DFT results

r2SCAN+rVV10 run on MnSbS2Cl (Pnma, #62) finished: heat of formation = -0.87 eV/atom
r2SCAN+rVV10 run on BaYCuCoO5 (P4mm, #99) finished: calculated density = 6.37 g/cm^3, energy above the lowest-energy combination of other phases = 14 meV atom⁻¹, E_coh per atom = 5.68 eV/atom